Simulation summary

Σ3 twist (110) grain boundary in Cu, second form, with its roomy atom taken out and its tight atom taken out, in a 2-fold cell | LDA (CP2K, on a learned potential's structure) | area-specific resistance: 0.2472 fΩ m²
a (20-21) grain boundary in Ru | r2SCAN (CP2K, on a learned potential's structure) | area-specific resistance: 0.4991 fΩ m²